Within vdW-DF-cx, Hf₅Ni₃ (space group No. 123) is found to have a formation energy of -0.4 eV/atom.
LaBiAl₂O₆ (space group No. 44) was studied in SCAN (remark: doubtful: it includes the strain energy of another functional's geometry), where its formation energy equals -3.0 eV/atom.
Within DFT (PBEsol), Be₂Zn₃CdSe₃STe₂ (space group No. 1) is found to have a formation energy of -0.6 eV/atom.
Within DFT (PBEsol), SrCaAsCl (space group R3m) is found to have a formation energy of -1.7 eV/atom.
Within PBEsol+D3, Cs₂GeCl₅Br (space group No. 107) is found to have a formation energy of -1.6 eV/atom.
Within DFT (PBEsol), K₂HfF₄Cl₂ (space group No. 12) is found to have a formation energy of -3.0 eV/atom.
BaPdAgZn (space group No. 160) was studied in MACE-MPA-0 (machine-learned potential), where its formation energy equals -0.4 eV/atom.
Within r2SCAN meta-GGA, Zr3Au2Cd (space group P4/mmm) is found to have a formation energy of -0.4 eV/atom.
TiAu₂Zn (space group No. 123) was studied in HSE06 hybrid DFT (remark: doubtful: it includes the strain energy of another functional's geometry), where its formation energy equals -0.3 eV/atom.
HfTiGeSi₃ (space group No. 5) was studied in optB88-vdW (remark: doubtful: it includes the strain energy of another functional's geometry), where its formation energy equals -0.4 eV/atom.
Within rev-vdW-DF2, Sc₃Al₂GaN₆ (space group No. 156) is found to have a formation energy of -1.5 eV/atom.
Within DFT (PBEsol), Sc3TiZn4 (space group P4/mmm) is found to have a formation energy of -0.3 eV/atom.
ZrCo₃B (space group No. 221) was studied in RPA@PBEsol (remark: doubtful: it includes the strain energy of another functional's geometry), where its formation energy equals -0.3 eV/atom.
CuGa₂S₄ (space group No. 82) was studied in HSE06 hybrid DFT, where its formation energy equals -0.5 eV/atom.
SrP₄ (space group No. 14) was studied in r2SCAN meta-GGA, where its formation energy equals -0.6 eV/atom.
Within optPBE-vdW, Ti₂Zn (space group No. 189) is found to have a formation energy of 0.0 eV/atom.
Within PET-OMat-S (machine-learned potential), MnGaAl₂ (space group No. 139) is found to have a formation energy of -0.2 eV/atom.
Within HSE06 hybrid DFT, lanthanum orthoantimonate (space group No. 88) is found to have a formation energy of -2.4 eV/atom.
Within DFT-LDA, YCu₄Ga₂ (space group No. 139) (remark: doubtful: it includes the strain energy of another functional's geometry) is found to have a formation energy of -0.3 eV/atom.
LiHg₂AlSe₄ (space group No. 82) was studied in OFR2, where its formation energy equals -0.7 eV/atom.
Within rev-vdW-DF2, YRhAuAg (space group No. 47) is found to have a formation energy of -0.6 eV/atom.
TiV₂Sb (space group No. 131) was studied in HSE06 hybrid DFT, where its formation energy equals -0.3 eV/atom.
GaSc4N5 (space group Imm2) was studied in PET-OMat-S+D3(BJ) (machine-learned potential), where its formation energy equals -1.5 eV/atom.
Within PET-OMat-S (machine-learned potential), Ca2ScAg3 (space group P4/mmm) is found to have a formation energy of -0.3 eV/atom.
ZrPdIn (space group No. 194) was studied in r²SCAN+SOC, where its formation energy equals -0.7 eV/atom.
AlB3N3P (space group R3m) was studied in LAK (remark: doubtful: it includes the strain energy of another functional's geometry), where its formation energy equals -0.7 eV/atom.
Within HSE06 hybrid DFT, Ti₆HfSiC₄ (space group No. 187) is found to have a formation energy of -0.9 eV/atom.
Ba₂Ir₂CuRhB₄ (space group No. 21) was studied in PET-OMat-S (machine-learned potential), where its formation energy equals -0.3 eV/atom.
Within PET-OMat-S (machine-learned potential), TaIrSi₂ (space group No. 26) is found to have a formation energy of -0.3 eV/atom.
Within vdW-DF3-opt2, In₂Ga₃BSb₆ (space group No. 25) is found to have a formation energy of 0.1 eV/atom.
CaRu2Ga3 (space group P6/mmm) was studied in PET-MAD-S 1.6 (machine-learned potential), where its formation energy equals -0.4 eV/atom.
Within r²SCAN-L, W4TaN5 (space group P-6m2) is found to have a formation energy of -0.4 eV/atom.